* AlN(11-20) (clean surface), neutral C atom on N's site, 1.07 nm² cell: HSE06-D3(BJ)//r²SCAN+rVV10 (remark: r2SCAN+rVV10 missed its lab check) segregation energy from the fifth atomic layer to the top atomic layer (negative if favourable) -1.13 eV, segregation energy from the fifth atomic layer to the second atomic layer (negative if favourable) -0.22 eV, segregation energy from the fifth atomic layer to the third atomic layer (negative if favourable) -0.22 eV, segregation energy from the fifth atomic layer to the fourth atomic layer (negative if favourable) -0.01 eV
* monoclinic gallium oxide, silicon-nitrogen pair (Si_Ga–N_O), in its lowest form at each charge: r2SCAN (remark: the pair may not be bound; the supercell may bias an open shell's anisotropy; not checked against measurements) lowest principal elastic dipole moment at charge +1 and EF = Ev (positive sign: defect expands the lattice) -6.5 eV, median eigenvalue of Pij for q = +1 and EF = Ev (positive = lattice expansion) -2.1 eV, elastic dipole tensor, max. principal value (q = +1, EF at VBM, > 0 for expansion) -1.6 eV
* Se-vacancy defect in suspended monolayer GeSe with the puckered, black-phosphorus-like structure: HSE06 (remark: such values missed their lab check) (+/0) charge transition level above the VBM 0.15 eV, (+/0) charge transition level below the CBM 1.76 eV, ε(+1/0) vs. vacuum -4.97 eV, (0/−) charge transition level above the VBM 1.31 eV, (0/−) charge transition level below the CBM 0.60 eV, ε(0/-1) vs. vacuum -3.81 eV
* gas-phase ion-pair dissociation e⁻ + CHFClI → CFClI⁺ + H⁻ + e⁻: CCSD(T)//ωB97X-D3(BJ) (remark: not checked against measurements) thermochemical reaction threshold ΔE(0 K) 11.23 eV
* α-alumina [R-3c], rhodium-on-aluminum substitution (Rh_Al): r2SCAN (remark: the spin is unsure) number of unpaired electrons in the -4 charge state 0.0, on-site magnetic moment of Rh in the +3 charge state, integrated over the PAW sphere 1.30 Bohr magnetons, on-site magnetic moment of Rh in the +2 charge state, integrated over the PAW sphere 1.11 Bohr magnetons, on-site magnetic moment of Rh in the +1 charge state, integrated over the PAW sphere 0.72 Bohr magnetons, on-site magnetic moment of Rh in the -1 charge state, integrated over the PAW sphere 0.79 Bohr magnetons, on-site magnetic moment of Rh in the -2 charge state, integrated over the PAW sphere 1.66 Bohr magnetons
* CaTl3 [Pm-3m], r2SCAN structure: r2SCAN G/A (ballistic) across (001) 0.714 ×10¹⁵ S/m², G/A (ballistic) across (110) 0.750 ×10¹⁵ S/m², G/A (ballistic) across (111) 0.746 ×10¹⁵ S/m²
* RuH2(PF3)4 adsorbed on Ru(0001) precovered with 5.7 CO per nm², 1.59 nm² cell: optB88-vdW//rev-vdW-DF2 (remark: the same calculation in rev-vdW-DF2 missed its lab check on clean surfaces; it may split as it lands) adsorption energy E_ads (negative = bound) -1.78 eV
* elementary step SiH3I* → SiH3* + I* over the silicon-terminated (021) facet of C49-phase TiSi2 (axis convention a < c < b): harmonic transition-state theory on optB88-vdW//rev-vdW-DF2 (remark: the same calculation in rev-vdW-DF2 missed its lab check on barriers; it probably has a faster way to split; the saddle is mainly another motion than the bond's breaking; further bonds break past the saddle) log10 of the forward rate coefficient in s⁻¹ at 200 °C 12.1, log10 of the forward rate coefficient in s⁻¹ at 300 °C 12.1, log10 of the forward rate coefficient in s⁻¹ at 400 °C 12.1, log10 of the backward rate constant in site⁻¹ s⁻¹ at 300 °C and unit coverages -1.0, log10 of the reaction probability per incident gas molecule at 300 °C -1.2
* sphalerite zinc telluride, antimony-on-tellurium substitution (Sb_Te), in the growth that favours it most, with chemical potentials relative to the elements of 0 eV for Sb and -0.96 eV for Te: r²SCAN+rVV10 with HSE06 band edges (remark: not checked against measurements) E_f(q = -1, EF = E_VBM) 1.30 eV, formation energy ΔEf with the Fermi level at the center of the bandgap 0.14 eV
* half-Heusler MgAuSn [F-43m]: r2SCAN (remark: not checked against measurements) squared Drude plasma energy 46.1 eV²
* Ir self-diffusion along the coincidence interface of Ir(111) with two sheets of graphene, matched at 13:16 surface cells, rotated by 13.9°, graphene strained by -0.5% and -0.5%: r²SCAN+rVV10 (remark: the same calculation in r2SCAN missed its lab check; an idealized interface) Q ∥ [-101] (incl. any defect formation) 2.00 eV, Q ∥ [1-21] (incl. any defect formation) 2.00 eV, minimum activation energy over directions, referenced to bulk diffusion -2.61 eV
* stack of orthorhombic Hf0.5Zr0.5O2 between W(001) electrodes with 6.0 more O per nm², interface 2: PBEsol (remark: one small model of the interface; the same calculation in HSE06 failed its lab check) n-type Schottky barrier height (metal Fermi level to oxide CBM) 1.40 eV
* wurtzite GaN alloyed with Mg and Mo at 6.25% and 2.08% of the cation sites, respectively, stress-free, one quasi-random Ga44Mg3MoN48 cell: PBEsol (remark: not checked against measurements) lattice parameter a 3.200 Å, lattice parameter c 5.195 Å
* a-InGaZnO (In:Ga:Zn = 1:4:1), O atom (bonded to 2 In, 1 Ga and 1 Zn; 3.63 Å from the defect) at an O vacancy (charge +2; the missing O was bonded to 2 In and 1 Ga; nearest metals Ga at 2.2 Å, In at 2.5 Å, In at 2.6 Å, Ga at 3.1 Å and In at 3.4 Å): HSE06 on r²SCAN geometries (remark: such values missed their lab check; a learned potential made the glass) C_Q(¹⁷O) -3.48 MHz
* the second transition state in the aqueous cleavage of the Si-O bond of Si(OSiH3)2(OH)-OSiH3 (a cluster model of SiO2) by H3PO4, 3 further explicit waters, etchant at 1 mol/L, associative path; at this point: Si-O breaks: B3LYP-D4/C-PCM Si–O_LG distance (LG: leaving group) 2.202 Å, unsigned wavenumber of the imaginary mode 80 cm⁻¹
* (111) face of bare platinum, ordered monolayer of the thiol C12H26S (R-SH → RS* + ½ H2, R = dodecyl): r²SCAN+rVV10 on rev-vdW-DF2 geometries (remark: not checked against measurements; a small difference, which magnifies errors) reaction energy per additional molecule as coverage goes from 3.75 to 4.28 nm⁻² (negative if favourable) -2.1 eV, reaction energy per additional molecule as coverage goes from 4.28 to 5.00 nm⁻² (negative if favourable) -1.6 eV
* CH3I adsorbed on Mo(111): rev-vdW-DF2 ΔZPE_ads -0.01 eV, total net Bader charge summed over the adsorbate atoms -0.14 e, ΔΦ upon adsorption (1 adsorbate per 1.2 nm²) -0.51 eV, largest harmonic frequency of the adsorbed species 3101 cm⁻¹
* silicon-I, boron diffusing interstitially, path: the lowest for long-range travel, charge -1: r2SCAN migration energy ΔEm 0.52 eV
* thermal atomic layer deposition of TiAl on the Al-terminated (110) surface of γ-TiAl with a TiCl4/AlI3/H2 pulse sequence, doses: 10 Pa for 2 s then 100 Pa for 10 s then 100 Pa for 10 s, with 5 s purges: a mean-field microkinetic model on RPBE//rev-vdW-DF2 (worse than guessing on published processes) (remark: this model missed its lab check; saturation is unsure, as dense layers rebuild the surface; etching; that may be false, as this functional puts deposition too far uphill; the amount may depend on the film's assumed reach) net Al GPC at 200 °C -6.4 atoms/nm², net Ti GPC at 200 °C -6.4 atoms/nm², net Al GPC at 300 °C -7.5 atoms/nm², net Ti GPC at 300 °C -7.5 atoms/nm², net Al GPC at 400 °C -7.5 atoms/nm², net Ti GPC at 400 °C -7.5 atoms/nm²
* In [I4/mmm]: PBEsol lattice parameter a 3.2234 Å, c 4.9209 Å [experimental value: a = 3.25, c = 4.95 Å (tetragonal)]
* zinc-blende Ge0.5Si0.5 [F-43m], yttrium-on-silicon substitution (Y_Si), ordered model, charge +1, Y relaxed off the site, no free-carrier scattering, 1e20 defects/cm³: r²SCAN + T-matrix and Boltzmann transport (remark: this method missed its lab check on dopants that give free carriers; rough, as its electronic state depends on the k-points; the real, disordered material conducts heat much less well; sensitive to a small gap between the defect's levels) phonon thermal conductivity degradation (T = 300 K) 77 %, additional thermal resistivity at 300 K 26 m K/kW
* wurtzite AlN with 4.17% Sb on the cation sublattice, stress-free, one quasi-random Al46Sb2N48 cell: r²SCAN+rVV10 piezoelectrically stiffened longitudinal sound velocity along the c axis 10.37 km/s
* the aqueous cleavage of the In-O bond of In(OH)F(H2O)-OIn(OH)2(H2O) (a cluster model of In2O3) by acid hydrolysis with H3O⁺, 3 further explicit waters, etchant at 1 mol/L, hydrolysis: PBE0-D3(BJ)/SMD//B3LYP-D4 (remark: this method missed its lab check; the metal has fewer neighbors than in many solids, so may react far more easily than its film; the metal may hold too few waters; ωB97M-V's barriers on metals are below measured ones; forms with a further bridge, which can be much lower, were left out) effective activation Gibbs energy at 25 °C (maximum rise above the lowest preceding minimum, reactants included) 48.1 kJ/mol, log10 of the pseudo-first-order Eyring rate constant per bond in s⁻¹ at 25 °C and 1 mol/L etchant 4.4
* pristine TiN(100), bis(ethylcyclopentadienyl)ruthenium adsorbed on a full inhibitor layer of chlorotrimethylsilane (bound by SiMe3Cl → SiC3H9* + Cl*; 2.2 per nm²), 1.78 nm² cell, gas at 10 Pa: transition-state theory on rev-vdW-DF2//r²SCAN+rVV10 (remark: not checked against measurements; with estimated vibrations) log10 θeq of the intact molecule at 250 °C, neglecting reactions -8.4